DFT results

an isolated pair of neutral Cl and Br atoms, lowest electronic state found, spin-unrestricted | scalar-relativistic r2SCAN | net unpaired electron count at an internuclear distance of 1.8 Å: 0.00 | net unpaired electron count at an internuclear distance of 2 Å: 0.00
SiH3 on Br-precovered Mo(110) (6.2 Br/nm²), slab cell with a surface area of 1.12 nm² | RPBE//rev-vdW-DF2 (remark: the same calculation in rev-vdW-DF2 missed its lab check on clean surfaces; an adsorbed state may be short-lived) | E_f (vs. SiH4(g), H2(g)): -0.69 eV | shift in adsorption energy vs. the clean surface (positive if weaker): 0.92 eV
second transition state in the aqueous cleavage of the Ge-H bond of Ge(SiH3)(OH)2-H (a cluster model of SiGe) by water, 3 further explicit waters, in pure water, associative path; at this point: Ge-H breaks and H transfer | B3LYP-D4/C-PCM | Ge–H(leaving group) distance: 1.849 angstrom | imaginary frequency magnitude: 1013 cm^-1
CH3CH* dissociation to CH2CH* + H* on the NiAl(110) surface exposing both Al and Ni | harmonic transition-state theory on optB88-vdW//rev-vdW-DF2 (remark: the same calculation in rev-vdW-DF2 missed its lab check on barriers) | log10 of the forward rate coefficient in s⁻¹ at 200 °C: 6.7 | log10 of the forward rate coefficient in s⁻¹ at 300 °C: 7.7 | log10 of the forward rate coefficient in s⁻¹ at 400 °C: 8.4 | base-10 logarithm of the per-site reverse rate constant in s⁻¹ at 300 °C and unit coverages: 7.0
Zr-doped layered hexagonal AlN with charge-compensating cation vacancies (Zr on 6.25%, vacancies on 2.08% of cation sites), layers held flat, no applied stress, one SQS realization with cell contents Al44Zr3N48 | HSE06 on r2SCAN+rVV10 geometries (remark: not checked against measurements) | valence band offset relative to the wurtzite phase (anion-aligned): -0.11 eV | CBM relative to wurtzite CBM (aligned at the anions): 0.21 eV
Si(100)-(2×1), with one H on each dimer atom, etch step (*Si)2(*SiH)SiH + H(g) → (*Si)(*SiH)SiH2 + *Si (H• breaking the Si-Si back bond; doped with P; P in place of a subsurface Si, two bonds from the site), 1.18 nm² cell | r2SCAN+rVV10 (remark: not checked against measurements; a state is metallic, and so sensitive to the k-mesh; for very heavy doping, and the dopant's effect is uncertain by about 0.1 eV) | E(product) − E(separated reactants): -1.77 eV
an isolated pair of neutral As and Ag atoms, lowest electronic state found, head-on collision, by centre-of-mass energy | scalar-relativistic PBE0 (remark: not checked against measurements) | apsis of the collision at 1 eV: 1.895 angstrom | apsis of the collision at 3 eV: 1.787 angstrom | apsis of the collision at 10 eV: 1.594 angstrom | apsis of the collision at 30 eV: 1.372 angstrom | apsis of the collision at 100 eV: 1.117 angstrom | apsis of the collision at 300 eV: 0.887 angstrom
reaction Ir(EtCp)(cod)* → Ir(cyclo[CCH2CH2CHCHCH2CH2CH])(EtCp)* + H* on Si-terminated IrSi(011) (axes b < a < c), cod: 1,5-cyclooctadiene | optB88-vdW//rev-vdW-DF2 (remark: this method puts whole depositions too far uphill) | surface reaction energy ΔE, each adsorbate in its own cell: -0.49 eV
amorphous In-Ga-Zn-O (In:Ga:Zn = 1:3:2), Ga atom (with a share of the trapped electrons; neighbours O at 1.87, 1.88 and 1.97 Å; nearest metal Ga at 2.47 Å; 1.71 Å from the defect) at an O vacancy (charge 0; the missing O was bonded to 3 Ga; nearest metals Ga at 1.4 Å, Ga at 1.7 Å, Ga at 2.1 Å, Ga at 3.5 Å and Ga at 3.5 Å) | r²SCAN (remark: not checked against measurements; a learned potential made the glass; with the core hole its sign may differ) | Ga 1s binding energy shift without final-state effects, relative to the Ga average in the defect-free film: -0.12 eV | initial-state contribution to the Ga 1s binding energy shift, referenced to the same atom with no defect present: -0.20 eV
the reaction hfac* + N2H4* → Hhfac* + NH2NH* on Ir(211), Hhfac: hexafluoroacetylacetone (enol), hfac: hexafluoroacetylacetonate | RPBE//rev-vdW-DF2 | E_act vs. separately adsorbed reactants: 0.66 eV
reduced-density amorphous InGaZnO4 (ρ = 5.53 g cm⁻³), In atom (bonded to 6 O; 3.47 Å from the defect) at interstitial H (charge +1; as a hydroxyl; nearest metals Ga at 2.4 Å, Ga at 2.6 Å, Zn at 2.6 Å, Zn at 2.9 Å and Ga at 3.0 Å) | r²SCAN (remark: such values missed their lab check, which had only other elements; a learned potential made the glass; the sign means little, as η is near 1) | indium-115 quadrupolar coupling C_Q: 179 MHz | EFG asymmetry parameter η: 0.94
amorphous ternary oxide containing indium and gallium in a mole ratio of 1 to 1, O atom (bonded to 1 In and 2 Ga; 2.75 Å from the defect) at an O vacancy holding one H (charge +1; as H on metal; the missing O was bonded to 3 In and 1 Ga; nearest metals Ga at 1.8 Å, In at 2.3 Å, In at 2.4 Å, Ga at 3.2 Å and In at 3.3 Å) | LAK on r2SCAN geometries (remark: such values missed their lab check; a learned potential made the glass) | ¹⁷O quadrupolar coupling constant C_Q: 5.19 MHz
third transition state in the aqueous cleavage of the Si-O bond of SiF3-OSiH3 (a cluster model of SiO2) by water, 3 further explicit waters, in pure water, associative path; at this point: Si-O breaks and H transfer | B3LYP-D4/C-PCM | Si–O(leaving group) distance: 2.507 angstrom | imaginary frequency magnitude: 87 cm^-1
elementary step NH3* → NH2* + H* on EtCp-covered Ru(0001) (1.3 EtCp nm⁻²), slab cell with a surface area of 1.59 nm² | optB88-vdW//rev-vdW-DF2 (remark: the same calculation in rev-vdW-DF2 missed its lab check on clean surfaces' barriers; any barrier to entering the layer is left out) | transition-state energy referenced to the vapor-phase reactant: 0.28 eV
amorphous ternary oxide containing gallium and zinc in a mole ratio of 1 to 2, Ga atom (bonded to 4 O; 3.39 Å from the defect) at interstitial H (charge -1; as H on metal; nearest metals Zn at 1.6 Å, Zn at 1.8 Å, Zn at 2.8 Å, Zn at 3.2 Å and Ga at 3.3 Å) | r²SCAN (remark: such values missed their lab check; a learned potential made the glass; usually not the lowest form at this charge; includes a lasting rearrangement of the glass) | ⁷¹Ga quadrupolar coupling constant C_Q: 20.0 MHz | EFG asymmetry parameter η: 0.29
gaseous Si2H5Cl, name: chlorodisilane | ωB97X-D3(BJ) | ZPE: 1.195 eV | smallest harmonic wavenumber: 106 cm^-1 | highest harmonic frequency: 2265 cm^-1
otherwise clean Si(001)-2×1 with one Ga atom at the other end of the first atom's dimer, reaction Cl* + H* → HCl(g) (recombinative desorption) at neighbouring atoms of two dimers in one row (Si-Cl and Si-H), in-plane supercell area 2.36 nm² | transition-state theory on r2SCAN+rVV10 (remark: this method missed its lab check on barriers; the products lie above the transition state) | log10 of the rate coefficient for crossing the barrier, in s⁻¹, at 400 °C: -6.5 | log10 of the rate coefficient for crossing the barrier, in s⁻¹, at 600 °C: -1.9 | log10 of the rate coefficient for crossing the barrier, in s⁻¹, at 800 °C: 1.0 | log10 of the rate coefficient for crossing the barrier, in s⁻¹, at 1000 °C: 3.0
the first transition state in the aqueous cleavage of the Zn-O bond of Zn(OH)(H2O)2-OSn(OH)3 (a cluster model of an oxide of In, Ga, Zn or Sn, such as IGZO or ITO) by HF, 3 further explicit waters, etchant at 1 mol/L, a path on which the metal first binds the new group; at this point: Zn-F forms | ωB97M-V/SMD//B3LYP-D4 | Wiberg bond order between the central Zn and the leaving O: 0.18 | central Zn atomic charge (IAO): 1.57 e | IAO partial charge of the leaving oxygen atom: -1.00 e | forming-bond Zn–F Wiberg index: 0.04
tetragonal BaTiO3, Mo at an interstitial site, at the chemical-potential limit giving the lowest formation energy, Δμ(Mo) = 0 eV (elemental reference) | r2SCAN with HSE06 band edges (remark: the perfect host is probably unstable at 0 K; a lower state may be missing; not checked against measurements) | energy of formation for net charge +5 with the electron chemical potential at the VBM: -6.12 eV | energy of formation for net charge +4 with the electron chemical potential at the VBM: -4.25 eV | energy of formation for net charge +3 with the electron chemical potential at the VBM: -2.08 eV | energy of formation for net charge +2 with the electron chemical potential at the VBM: 0.31 eV | energy of formation for net charge +1 with the electron chemical potential at the VBM: 3.11 eV | energy of defect formation with the Fermi level at the gap centre: 2.14 eV
amorphous ternary oxide containing indium and zinc in a mole ratio of 1 to 3, Zn atom (bonded to 3 O and 1 H; to 4 O without the defect; 1.68 Å from the defect) at an O vacancy holding one H (charge +1; as H on metal; the missing O was bonded to 1 In and 3 Zn; nearest metals Zn at 1.9 Å, Zn at 1.9 Å, Zn at 2.5 Å, In at 2.7 Å and In at 3.3 Å) | HSE06 on r2SCAN geometries (remark: such values missed their lab check; a learned potential made the glass; the structure isn't a minimum in HSE06) | zinc-67 quadrupolar coupling C_Q: 16.3 MHz
amorphous In-Ga-Zn-O (In:Ga:Zn = 10:1:1), O atom (neighbours In at 2.05 Å (which has 4 O), In at 2.05 Å (5 O), In at 2.07 Å (5 O)), defect-free, melt-quenched sample 3 | HSE06 ΔSCF on r2SCAN geometries (remark: not checked against measurements; a learned potential made the glass) | O 1s chemical shift in binding energy, referenced to the average of all O sites in the defect-free film: 0.08 eV
clean (010)-oriented β-Ga2O3 slab, reaction Ga* + 3 HCl(g) + 2 PMe3(g) → Ga vacancy holding 3 H + GaCl3(PMe3)2(g) at a top Ga atom (originally bonded to 3 O), 1.37 nm² slab cell | rev-vdW-DF2//r2SCAN+rVV10 (remark: not checked against measurements; the surface is metastable, as it has a lower form) | overall reaction energy per removed atom: -5.87 eV
dissociative electron ionisation of an isolated InF2Br molecule into InF2⁺, atomic bromine and 2 outgoing electrons | ωB97M-V//ωB97X-D3(BJ) (remark: not checked against measurements) | thermodynamic energy threshold E_thr at 0 K: 12.06 eV
the gas-phase dissociation Hf(EtCp)(NMe2)3⁺ → Hf(EtCp)(NMe2)2 + NMe2⁺ | ωB97M-V//ωB97X-D3(BJ) (remark: not checked against measurements; a ground state's spin is unsure; the ion is taken intact, though it has a lower isomer) | dissociation energy at 0 K: 6.05 eV